First-principles data

A C atom (bonded to H and 2 C; C-C 1.39 to 1.40 Å; one of 2 alike) of gaseous benzenethiol (PhSH) (isolated molecule) was studied in all-electron r2SCAN ΔSCF on r2SCAN+rVV10 geometries, where its core-level C 1s binding-energy shift (relative to C bonded to 4 H in gaseous CH4) equals -0.62 eV. An O atom (neighbours In at 2.07 Å (which has 5 O), In at 2.10 Å (5 O), In at 2.12 Å (6 O), Zn at 2.19 Å (4 O)) in amorphous In-Zn oxide (In:Zn = 5:1) (defect-free, quenched sample 4, 1 eV broadening, energy scale calibrated to ZnO's measured peak) was studied in r2SCAN with a full core hole (remark: not checked against measurements; a learned potential made the glass), where its peak cross-section of the O K-edge absorption (1st of 2 peaks) equals 1.10 Mb and its peak cross-section of the O K-edge absorption (2nd of 2 peaks) equals 0.58 Mb. Within PBEsol ΔSCF on r2SCAN+rVV10 geometries, an O atom (bonded to 3 Ta of the surface) of reacted acetic acid (split into C2H3O (on Ta), O (on Ta) and H (on Ta)) on bare θ-TaN(0001), ending in Ta (coverage 1.12 per nm²) (remark: its lab check passed, but had no case like this; the surface is metastable, as it has a lower form; other products may be lower) is found to have a core-level O 1s binding energy (from the Fermi level, calibrated to one measured line) of 530.77 eV. atomic I adsorbed on Si-terminated NbSi2(10-12) precovered with 16.3 F per nm² (1.53 nm² cell) was studied in RPBE//rev-vdW-DF2 (remark: the same calculation in rev-vdW-DF2 missed its lab check on clean surfaces; the surface itself rearranges; the layer rearranges into a higher form than its reference, and a lower one may exist; the layer has a lower arrangement that the search missed; may include a further rebuilding of the surface), where its adsorption energy (negative if bound) equals -0.70 eV and its change in adsorption energy from the clean surface (positive if weaker) equals 1.55 eV. Vacancy-mediated iron diffusion in AlCV2 in P63/mmc (on Al's site, paired with a vacancy of Al) was studied in optB86b-vdW on r2SCAN geometries (remark: the same calculation in r2SCAN missed its lab check), where its activation energy of diffusion at a fixed vacancy concentration equals 0.97 eV. the reaction Hf(CH3O)(MeCp)2(CH3)* → Hf(CH3O)(MeCp)(CH3)* + (MeCp)* on Si-terminated HfSi(210) (axes b < c < a) was studied in harmonic transition-state theory on optB88-vdW//rev-vdW-DF2 (remark: the same calculation in rev-vdW-DF2 missed its lab check on barriers; DFT didn't follow the whole path), where its log10 of the forward rate constant in s⁻¹ (200 °C) equals 5.5, its log10 of the forward rate constant in s⁻¹ (300 °C) equals 7.1, its log10 of the forward rate constant in s⁻¹ (400 °C) equals 8.3, its log10 of the backward rate constant in s⁻¹ (300 °C, per site at unit coverages) equals -4.3 and its log10 of the reaction probability per collision from the gas (300 °C) equals 0.0. NbAl3 in I4/mmm (D022 structure, under a constant hydrostatic pressure of 8 GPa, in tension along [001], other stresses relaxed, stress and strain counted from the hydrostatic state) was studied in DFT (r2SCAN), where its distance between the Nb-Al neighbours that the load stretches most (at 12.5% tensile strain) equals 3.009 Å, its distance between the Nb-Al neighbours that the load stretches most (at 15% tensile strain) equals 3.049 Å and its distance between the Nb-Al neighbours that the load stretches most (at 17.5% tensile strain) equals 3.089 Å. Fluorine at the oxygen position complexed with yttrium at the hafnium position (FO–YHf) in HfO4Si in I41/amd (charge -1, spin 1/2, about Cs symmetry, nucleus: Si with 3 O at 1.63 to 1.64 Å and 1 F at 1.95 Å, with the most spin) was studied in r2SCAN on HSE06 geometries (remark: this charge is never the stable one; the isotropic part lacks core polarization), where its isotropic ²⁹Si hyperfine coupling a equals -631 MHz and its axial ²⁹Si hyperfine coupling b (A∥ = a + 2b) equals -39.3 MHz. Within DFT (r2SCAN), an O atom (bonded to 1 In and 3 Zn; 3.08 Å from the defect) at an O vacancy (charge 0; the missing O was bonded to 3 In and 1 Zn; nearest metals Zn at 1.6 Å, In at 2.1 Å, In at 2.3 Å, In at 2.8 Å and In at 2.9 Å) in amorphous mixed oxide of indium, gallium and zinc in the atomic proportions 5:1:6 (remark: not checked against measurements; a learned potential made the glass; with the core hole its sign may differ) is found to have an initial-state O 1s binding-energy shift (relative to its element's mean in the defect-free film) of 0.59 eV and an initial-state O 1s binding-energy shift (relative to the same atom without the defect) of 0.38 eV. Within CCSD(T)//ωB97X-D3(BJ), gaseous MgH(NiPr2) (name: (diisopropylamido)hydridomagnesium) (remark: not checked against measurements; the ion is at best metastable) is found to have an adiabatic electron affinity of 0.07 eV and an anion vertical detachment energy of 0.85 eV. Within LAK on r2SCAN geometries, a Ga atom (bonded to 4 O; 2.97 Å from the defect) at interstitial H (charge -1; as a hydroxyl; nearest metals Ga at 2.4 Å, In at 2.5 Å, Ga at 2.7 Å, Zn at 2.7 Å and In at 2.7 Å) in amorphous In-Ga-Zn oxide (In:Ga:Zn = 2:1:1) (remark: such values missed their lab check; a learned potential made the glass; metals trap two of the electrons, and in HSE06 such forms are almost never as stable as charge +1; includes a lasting rearrangement of the glass) is found to have a quadrupole coupling C_Q of ⁷¹Ga of -17.7 MHz. Vanadium at the titanium position in rutile O2Ti (charge 0, spin 1/2, about C2v symmetry, nucleus: Ti with 6 O at 1.94 to 1.98 Å, 3.58 Å from the atom with the most spin, mean of 4 alike) was studied in PBEsol on HSE06 geometries (remark: its structure isn't quite that of the measured centre), where its net spin on the atom (in its Voronoi cell) equals 0.015 electrons. the reaction Ir(cyclo[CCHCHCHCH])(CH2CHCHCH2)* → Ir(CH2CHCHCH2)* + cyclo[CCHCHCHCH]* on Ir(100) was studied in optB88-vdW//rev-vdW-DF2 (remark: the same calculation in rev-vdW-DF2 missed its lab check; an adsorbate's ring lies on the surface, and has nearly left its metal), where its activation barrier from the adsorbed reactant equals 0.72 eV. A single vacancy complexed with lithium at an interstitial site (Vac(Si)–Li(i)) in Si (charge +1, spin 1, about C3v symmetry) was studied in r2SCAN on HSE06 geometries, where its net spin on all the Li atoms equals 0.29 electrons and its net spin on all the Si atoms equals 1.71 electrons. ZrCl4 adsorbed on bare GaSb(110) (coverage 0.63 per nm², intact) was studied in HSE06-D3//r2SCAN+rVV10 (remark: the same calculation in r2SCAN+rVV10 missed its lab check), where its adsorption energy (negative if bound) equals -1.42 eV. the gas-phase oxidative addition IrCl(CO)3 + SiH2Cl2 → IrH(SiHCl2)Cl(CO)3 was studied in ωB97X-D3(BJ), where its activation entropy at 298 K and 1 bar (from separated reactants, singlet path) equals -173.3 J/(mol K) and its zero-point contribution to the activation enthalpy (from separated reactants, singlet path) equals 1.6 kJ/mol. Within rev-vdW-DF2, the band of the skeletal bend at CH bonded to two C and Hf (mixed with the bend of CH bonded to two C and Hf; skeletal bend at Hf bonded to five C and three O; the higher in wavenumber of 2 such; 2 modes per cell) at the reacting site before the step O-Hf(C5H5)(OH)2* + H2O → O-Hf(OH)3* + CpH (earlier: HfCp(NMe2)3 binds at O-H and loses NMe2 as HNMe2, then H2O replaces the grafted group's NMe2 with OH, releasing HNMe2 (twice)) on (101) surface of α-cristobalite SiO2 with 4.9 Q³ silanols/nm² (1.6 nm² cell) (remark: such values missed their lab check in r2SCAN+rVV10) is found to have a harmonic wavenumber (intensity-weighted mean) of 833 cm-1. Within HSE06 ΔSCF on r2SCAN geometries, Ta on W's site next to a vacancy of W in 2H-WS2 in P63/mmc (2H polytype, at the measured lattice, charge -1, atom: S with 1 W at 2.37 Å and 1 Ta at 2.40 Å, 2.4 Å from the defect) (remark: such values missed their lab check, which had only other elements) is found to have a core-level S 2p binding-energy shift (relative to the perfect crystal) of -1.91 eV. Within PBEsol ΔSCF on HSE06 geometries, a Hf atom (bonded to 8 O at 2.04 to 2.66 Å; 4.7 Å from the defect's centre; 0.7 Å into the orthorhombic Hf0.5Zr0.5O2 from the interface) at an O vacancy with added H (charge +3; 1.4 Å into the amorphous SiO2 from the interface) in a stack of o-Hf0.5Zr0.5O2(100) on a-SiO2 (remark: atoms' shifts narrowly missed their lab check; one small model of the interface; the alloy is an ordered stand-in; includes a wider rearrangement of the stack; atoms move off their sites; the passivant doesn't stay bonded at the defect; the frozen core made Hf's shifts 21% too large in test molecules) is found to have a core-level Hf 4f binding-energy shift (relative to the same atom without the defect) of 1.00 eV, an initial-state part of the Hf 4f shift (relative to the same atom without the defect) of 1.08 eV and a final-state (screening) part of the Hf 4f shift (relative to the same atom without the defect) of -0.08 eV. Within PBE0-D3(BJ)/SMD//B3LYP-D4, the aqueous cleavage of the Ga-N bond of GaF2(H2O)-NHGa(OH)2(H2O) (a cluster model of GaN) by OH⁻ (3 further explicit waters, etchant at 1 mol/L, hydrolysis) (remark: this method missed its lab check; the change with temperature is unreliable; the metal has fewer neighbors than in many solids, so may react far more easily than its film; the metal may hold too few waters; ωB97M-V's barriers on metals are below measured ones; forms with a further bridge, which can be much lower, were left out) is found to have a log10 of the Eyring rate per bond in s⁻¹ (80 °C, 1 mol/L of etchant) of 5.5. the reaction HCOOH* → HCO* + OH* on Ru(0001) precovered with 1.3 dmbd per nm² (1.59 nm² cell, dmbd: 2,3-dimethylbutadiene) was studied in rev-vdW-DF2, where its C-O distance in the transition state (breaking bond) equals 1.97 Å, its magnitude of the transition state's imaginary frequency (rigid slab) equals 284 cm-1, its net Bader charge on the adsorbate in the transition state equals -0.82 e and its zero-point correction to the forward barrier equals -0.06 eV. Within optB86b-vdW, a HfS2-supported HfSSe layer (Se-Hf-S upward) in AbC CaB registry (sites lettered from the bottom, anions in capitals, strained to a common lattice) (remark: not checked against measurements) is found to have an electrostatic potential step (vacuum above minus below) of 25.8 mV. a single Ga adatom on Cu(111) was studied in transition-state theory on PBEsol with r2SCAN+rVV10's prefactor (remark: the same calculation in r2SCAN+rVV10 missed its lab check on barriers; only a scale, as the barrier is under 3 kT), where its rate per path of hopping in the easiest direction (25 °C) equals 1.8e+11 s⁻¹, its rate per path of hopping in the easiest direction (100 °C) equals 2.7e+11 s⁻¹, its rate per path of hopping in the easiest direction (250 °C) equals 4.4e+11 s⁻¹ and its rate per path of hopping in the easiest direction (400 °C) equals 5.7e+11 s⁻¹. Within DFT (r2SCAN), phosphorus at the silicon position (PSi) in sinoite (N2OSi2) (charge -1, C1 symmetry) is found to have a bond length P-O (at the defect) of 1.605 Å and a net spin moment of 0 μB.